Simulation summary

Task: estimate the r2SCAN+rVV10 result for Fd-3m LuRh2(110) on Pnnm FeP2(010) (remark: this method failed a lab check: work of separation).
Answer: work of interfacial separation 3.36 J/m2

Q: What does r2SCAN+rVV10 give for a tetragonal GeO₂(100)/Te₂SO₇(010) stack?
A: The work of interfacial separation is 0.29 J/m2, the minimum distance across the interface d_min is 2.12 Å and the interface dipole (ID) is 1.39 eV.

Q: What does r2SCAN+rVV10 give for a Co₃O₄(110)/SrCN₂(01-12) stack?
A: The work of interfacial separation is 1.19 J/m2, the minimum distance across the interface d_min is 1.91 Å and the interface dipole (ID) is 1.43 eV.

Task: estimate the r2SCAN+rVV10 result for a BaNb₄O₆(001)/ZnSe(110) stack (remark: this method failed a lab check: work of separation).
Answer: work of interfacial separation 0.56 J/m2